{"compound": "L10 CoPt", "space_group": "P4/mmm", "system": "Al incorporated on the Co sublattice, substitution level 1/16", "method": "r2SCAN+rVV10", "electronic density of states near the Fermi level (within about 0.4 eV) [states/eV per atom]": 0.744, "spin polarisation in the vicinity of the Fermi level [%]": -62.19, "M_tot per cell [μB]": 36.83, "highest spin magnetic moment among all atomic sites [μB]": 2.226}
{"compound": "Ni6AgIn4Bi", "space_group": "Imm2", "method": "r2SCAN+SOC", "electronic density of states near the Fermi level (within about 0.4 eV) [states/eV per atom]": 0.508}